Computed values

According to r²SCAN, Ga5Si [P-62m] has a formation energy of 0.28 eV per atom. According to PET-OMAD-S (machine-learned potential), TlMgSb [P4/nmm, No. 129] has a formation energy of -0.23 eV per atom. According to WC, PbSnGe₂Si₂ [P1̄, No. 2] (remark: doubtful: it includes the strain energy of another functional's geometry) has a formation energy of 0.17 eV per atom. At the GGA-PBEsol level, SnCuAu₂Sr [I4̄m2, No. 119] shows a formation energy of -0.43 eV per atom. At the LDA level, ZnPSe2S [P-1] shows a formation energy of -0.35 eV per atom. According to r²SCAN, AlGaYAs₃ [C222₁, No. 20] has a formation energy of -0.67 eV per atom. According to HSE, AuFeMnC [P2/m, No. 10] (remark: doubtful) has a formation energy of 0.27 eV per atom. At the PET-MAD-S 1.6+D3(BJ) (machine-learned potential) level, AsAt₃ [R3̄, No. 148] shows a formation energy of -0.31 eV per atom. At the vdW-DF3-opt1 level, GaIrTiMg [F4̄3m, No. 216] shows a formation energy of -0.57 eV per atom. According to rev-vdW-DF2, Ag₂SrGeSi [I4mm, No. 107] (remark: doubtful: it includes the strain energy of another functional's geometry) has a formation energy of -0.34 eV per atom. At the HSE level, AlInSbBi [Pmm2, No. 25] shows a formation energy of -0.14 eV per atom. At the HSE level, Al₂AuAgSe₄ [I4̄, No. 82] shows a formation energy of -0.68 eV per atom. At the r2SCAN+D3(BJ)-ATM level, NbLi₂AsO₆ [R3̄, No. 148] shows a formation energy of -2.23 eV per atom. At the GGA-PBEsol level, ordered Ba₂PI₀.₅Br₀.₅ [P2/m, No. 10] shows a formation energy of -1.58 eV per atom. At the MS0 level, SnInAu [P4/nmm, No. 129] shows a formation energy of -0.16 eV per atom. According to GGA-PBEsol, LiNiBa₂ [R3m, No. 160] has a formation energy of 0.09 eV per atom. At the r²SCAN level, Ga₃ZnLa [I4mm, No. 107] shows a formation energy of -0.59 eV per atom. At the PET-MAD-S 1.6 (machine-learned potential) level, ZnTi₂Ge [P4/mmm, No. 123] shows a formation energy of -0.47 eV per atom. At the PET-MAD-S 1.6 (machine-learned potential) level, ordered Zn₀.₂₅Cd₀.₂₅Hg₀.₅S [I4̄, No. 82] shows a formation energy of -0.57 eV per atom. At the mBEEF level, LiSe [Immm, No. 71] (remark: doubtful: it includes the strain energy of another functional's geometry) shows a formation energy of -0.95 eV per atom. Experiment gives CuAu (CuAu I, P4/mmm) a formation enthalpy of -17.9 kJ/mol (298 K). At the HSE level, CuAu [Pmma, No. 51] shows a formation energy of -0.09 eV per atom. At the PET-OMat-S (machine-learned potential) level, Sn₂CuNiCo [P3m1, No. 156] shows a formation energy of -0.08 eV per atom. At the r2SCAN+SOC level, Ag₃Mg₂Ca [P4/mmm, No. 123] shows a formation energy of -0.21 eV per atom. According to GGA-PBEsol, VNi5 [F-43m] has a formation energy of -0.04 eV per atom. As measured, SnWO4 (phase not stated) has a formation enthalpy of -1163 kJ/mol, or -2.009 eV/atom (298 K). At the LDA level, beta-SnWO₄ (remark: doubtful: it includes the strain energy of another functional's geometry) shows a formation energy of -2.10 eV per atom. At the SCAN level, CuAuBa₂ [Fm3̄m, No. 225] shows a formation energy of -0.38 eV per atom. At the r²SCAN level, In₂ScBa [P4/mmm, No. 123] shows a formation energy of -0.52 eV per atom. At the PET-OMAD-S (machine-learned potential) level, TaNbTiN₃ [Cm, No. 8] shows a formation energy of -1.48 eV per atom. According to SevenNet-0 (machine-learned potential), Cu₂Pt [C2/m, No. 12] has a formation energy of -0.13 eV per atom. At the r²SCAN level, Sn₈Ru₃Co [P422, No. 89] shows a formation energy of -0.04 eV per atom. According to r2SCAN+SOC, Ti2C [Fd-3m] has a formation energy of -0.80 eV per atom. At the rev-vdW-DF2 level, SrHgIn2Ge [I4mm] shows a formation energy of -0.31 eV per atom.